DFT-PBEsol run on tetragonal AgTi2As3 [P-4m2] finished: bulk modulus B = 124 GPa
PET-OMat-S (machine-learned potential) run on cubic KNaBaSn [F-43m] finished: bulk modulus B = 17 GPa
DFT-PBEsol run on monoclinic Sc2InYN4 [Cm] finished: bulk modulus B = 187 GPa
PET-OMat-S (machine-learned potential) run on Ti4Co2Al3Ga3 [I4/mmm] finished: bulk modulus B = 126 GPa
DFT-PBEsol run on LuTa2Ru3 [P4/mmm] finished: bulk modulus B = 208 GPa
rigid-ion Morse (force field) run on trigonal Sr3Ti2ZrO9 [P-3m1] finished: bulk modulus B = 170 GPa
DFT-PBEsol run on monoclinic CaPb2MoO6 [C2/m] finished: bulk modulus B = 107 GPa
MACE-MPA-0 (machine-learned potential) run on cubic YScPtPd [F-43m] finished: bulk modulus B = 104 GPa
DFT-PBEsol run on tetragonal NbNi2In [P4/mmm] finished: bulk modulus B = 151 GPa
DFT-HSE06 run on Mn2OsAl3 [P4/mmm] (remark: doubtful) finished: bulk modulus B = 119 GPa
DFT-PBEsol run on hexagonal NaIrTe2 [P6_3/mmc] finished: bulk modulus B = 47 GPa
EAM (force field) run on monoclinic Cu3AuAg8 [C2/m] finished: bulk modulus B = 118 GPa
DFT-r2SCAN run on rhombohedral BiAlO3 [R3c] finished: bulk modulus B = 140 GPa
DFT-PBEsol run on orthorhombic Ta6NiPt3 [Amm2] (remark: doubtful: it relaxed to a cell whose proportions differ from the given one's by over 8%) finished: bulk modulus B = 236 GPa
SevenNet-0+D3(BJ) (machine-learned potential) run on monoclinic In4SeS3 [Pm] finished: bulk modulus B = 37 GPa
DFT-PBEsol run on cubic Ni4InSn7 [P-43m] finished: bulk modulus B = 95 GPa
SevenNet-0+D3(BJ) (machine-learned potential) run on cubic aluminum niobate [F-43m] finished: bulk modulus B = 89 GPa
PET-OMat-S (machine-learned potential) run on tetragonal MoRu2RhAl2 [P4mm] finished: bulk modulus B = 216 GPa
DFT-HSE06 run on TiCuAl5 [P4/mmm] finished: bulk modulus B = 101 GPa
DFT-PBEsol run on cubic Ba2CdSeO6 [Fm-3m] finished: bulk modulus B = 128 GPa
SG4 run on MgSc2Sn [P4/mmm] finished: bulk modulus B = 68 GPa
SevenNet-l3i5 (machine-learned potential) run on orthorhombic Al5Bi3Se3 [Pmm2] finished: bulk modulus B = 27 GPa
MACE-MPA-0 (machine-learned potential) run on Cu2HgSnSeTe3 [Cm] finished: bulk modulus B = 42 GPa
DFT-PBEsol run on RbLiZnSe2 [I-4m2] finished: bulk modulus B = 28 GPa
DFT-PBEsol run on δ-titanium nitride finished: bulk modulus B = 300 GPa; vs experimental value: bulk modulus = 292 GPa
DFT-HSE06 run on MgInGa4Se8 [F-43m] finished: bulk modulus B = 62 GPa
PET-MAD-S 1.6 (machine-learned potential) run on tetragonal Ti2AgCu [P4mm] finished: bulk modulus B = 118 GPa
SevenNet-l3i5 (machine-learned potential) run on monoclinic Mg2ScWO6 [C2/m] finished: bulk modulus B = 162 GPa
PET-MAD-S 1.6 (machine-learned potential) run on Hg2Pb2AsP2Sb [C2] finished: bulk modulus B = 48 GPa
DFT-PBEsol run on TiW2Mo2C5 [P3m1] finished: bulk modulus B = 349 GPa
DFT-PBEsol run on rhombohedral HgCd4STe4 [R3m] finished: bulk modulus B = 44 GPa
PET-OMat-S (machine-learned potential) run on monoclinic La4SiSeS2 [P2/m] finished: bulk modulus B = 67 GPa